DFT results

At the r2SCAN+rVV10 level, HgF2·H2O (Pnma) shows a mean atomic volume of 10.3 A^3/atom.
At the r2SCAN level, the (10-15) surface of Zr4PbO2 (P63/mmc) shows a WF of 3.56 eV.
According to r2SCAN+rVV10, Er5Rh2Te2 (Cmce) (remark: 4f moments left out; the magnetic order is undecided) has a site magnetic moment (max.) of 0.05 Bohr magnetons, a saturation magnetisation μ_0M_s of 0.04 T and a Fermi-level spin polarization magnitude of 11 %.
According to HSE06, LiFeO2 (lithium iron oxide) (Fd-3m) has a calculated bandgap of 2.32 eV.
At the r2SCAN level, Sc4Co4Ge7 (I4/mmm) (elements: metals) shows a ΔE for the lowest-energy site swap of two unlike atoms of 1.96 eV.
At the r2SCAN+rVV10 level, the (010) surface plane of Co2SnAs (cobalt tin arsenide) (P21/c) shows a surface energy σ of 1.55 J/m².
According to HSEsol, Mg11GaSe8S4 (P1) has an enthalpy of formation of -1.35 eV atom⁻¹.
At the r2SCAN level, Ti15TeO32 (Cm) shows a D_calc of 4.41 g/cc, a decomposition energy (negative if stable) of 38 meV per atom and an E_coh per atom of 6.55 eV atom⁻¹.
According to r2SCAN, the (10-1) surface plane of Zr5TaN6 (zirconium tantalum nitride) (C2/m) has a surface energy σ of 1.50 J/m².
According to r2SCAN, the (611) surface plane of Pa3P4 (protactinium phosphide) (I-43d) has a surface energy σ of 1.51 J/m².
According to r2SCAN+rVV10, BiO2 (bismuth oxide) (Pna21) has an elastic shear modulus of 45 GPa and a Young's modulus of 113 GPa.
At the HSE06 level, Si16S31 (P1) shows a calculated minimum direct band gap of 3.03 eV.